DFT results

Compound & System & Functional & Remark & ¹⁷O quadrupolar coupling constant C_Q [MHz] & EFG asymmetry parameter η \\
\hline
amorphous InGaZnO4 (cooled at 3 K/ps) & O atom (bonded to 1 Ga and 3 Zn at 1.89 to 2.06 Å), defect-free, quenched sample 1 & DFT (r2SCAN) & such values missed their lab check; a learned potential made the glass; the sign means little, as η is near 1 & 2.23 & 0.98 \\